DFT results

formula  theory  shortest C–Ir bond length between adsorbate and surface [Å]  shortest O–Ir bond length between adsorbate and surface [Å]  longest intra-adsorbate C-C bond length [Å]  r(C–O) within the adsorbate [Å]
CHCCCHCCHO on Ir(100)  rev-vdW-DF2  2.04  2.16  1.44  1.35